a mean-field microkinetic model on optB88-vdW//rev-vdW-DF2 (worse than guessing on published processes) run on thermal atomic layer deposition of Ir on Ir(100) from Ir(acac)(CO)2 and HCOOH, with the metal precursor dosed first, doses: 10 Pa for 2 s then 100 Pa for 10 s, with 5 s purges, acac: acetylacetonate (remark: this model missed its lab check; the model has no sink for the precursor's carbon, so any that stays limits growth; no growth of Ir, with solid C favoured; that may be false, as this functional puts deposition too far uphill) finished: net number of Ir atoms deposited per unit area per cycle at 100 °C = 0.00 atoms/nm², net number of Ir atoms deposited per unit area per cycle at 200 °C = 0.00 atoms/nm²